When BaMgCu in P4/nmm is calculated with HSE06, the lowest zone-center optical phonon frequency (negative if imaginary) is 42.32 cm⁻¹.
When Ba6SiGeO2 in Imm2 (at 2 GPa) is calculated with LDA, the lowest zone-center optical phonon frequency (negative if imaginary) is 14.04 cm⁻¹.
We ran rev-vdW-DF2 on orthorhombic TiAl<sub>2</sub> in Cmmm, No. 65 and found that its lowest zone-center optical phonon frequency (negative if imaginary) is 211.3 cm⁻¹.
We ran PBEsol on tetragonal Sr<sub>3</sub>STe<sub>2</sub> in I4/mmm, No. 139 and found that its lowest zone-center optical phonon frequency (negative if imaginary) is 43.42 cm⁻¹, its mean electronic dielectric constant ε<sub>∞</sub> is 5.866, its κ<sub>l</sub>,avg (300 K) is 3.302 W m-1 K-1, its basal-plane (⊥ c) lattice thermal conductivity at T = 300 K is 3.888 W m-1 K-1, its mean κ<sub>lat</sub> of the monoisotopic crystal at T = 300 K is 3.344 W m-1 K-1 and its mean long-wavelength refractive index is 2.422.
We ran PET-MAD-S 1.6 (machine-learned potential) on K2NaAsBr2Cl4 in I4/mmm and found that its lowest zone-center optical phonon frequency (negative if imaginary) is -60.36 cm⁻¹.
When monoclinic W<sub>10</sub>AgAu in C2/m, No. 12 is calculated with MACE-MPA-0 (machine-learned potential), the lowest zone-center optical phonon frequency (negative if imaginary) is 30.44 cm⁻¹.
When tetragonal AlNbO<sub>4</sub> (aluminum niobate) in I-4m2, No. 119 (initially I-4m2) is calculated with MACE-MPA-0 (machine-learned potential), the lowest zone-center optical phonon frequency (negative if imaginary) is 159.9 cm⁻¹.
When monoclinic SbInSe<sub>2</sub> in Cm, No. 8 is calculated with PBEsol (remark: doubtful: it relaxed to a cell whose proportions differ from the given one's by over 8%), the lowest zone-center optical phonon frequency (negative if imaginary) is 56.45 cm⁻¹.
When dry ice (carbon dioxide) (pressurized to 6 GPa) is calculated with PET-OMAD-S+D3(BJ) (machine-learned potential), the lowest zone-center optical phonon frequency (negative if imaginary) is 103.9 cm⁻¹.
We ran PBEsol on monoclinic Li<sub>3</sub>BrICl in Cc, No. 9 (-0.75% (100) biaxial strain) and found that its lowest zone-center optical phonon frequency (negative if imaginary) is 33.41 cm⁻¹, its mean electronic dielectric constant ε<sub>∞</sub> is 2.981 and its mean long-wavelength refractive index is 1.727.
When Mg2Si in Fm-3m is calculated with vdW-DF2, the lowest zone-center optical phonon frequency (negative if imaginary) is 241.2 cm⁻¹.
We ran PBEsol on AuPbAs in P3m1 and found that its lowest zone-center optical phonon frequency (negative if imaginary) is 46.90 cm⁻¹.
We ran PBEsol on monoclinic KSnH in P2<sub>1</sub>/m, No. 11 and found that its lowest zone-center optical phonon frequency (negative if imaginary) is 72.00 cm⁻¹.
We ran PBEsol on tetragonal Y<sub>2</sub>PdAg in P4/mmm, No. 123 and found that its lowest zone-center optical phonon frequency (negative if imaginary) is 83.05 cm⁻¹.
We ran PBEsol+D3(BJ) on rhombohedral InAlO<sub>3</sub> in R3m, No. 160 and found that its lowest zone-center optical phonon frequency (negative if imaginary) is 179.2 cm⁻¹.
We ran r²SCAN on tetragonal Y<sub>2</sub>SiSe in P4/mmm, No. 123 and found that its lowest zone-center optical phonon frequency (negative if imaginary) is 101.9 cm⁻¹.